r2SCAN gives orthorhombic CoBaP in Cmce an intraband plasma frequency of 1.30 eV, a Fermi velocity v_F (rms) of 2.03 ×10⁵ m/s, an interconnect figure of merit ρλ of 61.7 ×10⁻¹⁶ Ω m², an ω_p,min of 1.06 eV, an ω_p,max of 1.42 eV and a resistivity–mean free path product along the best axis of 52.9 ×10⁻¹⁶ Ω m². r2SCAN gives tetragonal IrNiCo₂ in I-4m2 an intraband plasma frequency of 5.64 eV, a Fermi velocity v_F (rms) of 4.65 ×10⁵ m/s, an interconnect figure of merit ρλ of 8.36 ×10⁻¹⁶ Ω m², an ω_p,min of 5.50 eV, an ω_p,max of 5.71 eV and a resistivity–mean free path product along the best axis of 8.35 ×10⁻¹⁶ Ω m². r2SCAN predicts that Rh3AgIn4 in R-3m has an intraband plasma frequency of 4.35 eV, a Fermi velocity v_F (rms) of 6.36 ×10⁵ m/s, an interconnect figure of merit ρλ of 17.4 ×10⁻¹⁶ Ω m², an ω_p,min of 2.81 eV, an ω_p,max of 4.94 eV and a resistivity–mean free path product along the best axis of 13.7 ×10⁻¹⁶ Ω m². r2SCAN gives orthorhombic AlGaYLa in Amm2 an intraband plasma frequency of 2.26 eV, a Fermi velocity v_F (rms) of 2.87 ×10⁵ m/s, an interconnect figure of merit ρλ of 29.7 ×10⁻¹⁶ Ω m², an ω_p,min of 1.97 eV, an ω_p,max of 2.66 eV and a resistivity–mean free path product along the best axis of 24.0 ×10⁻¹⁶ Ω m².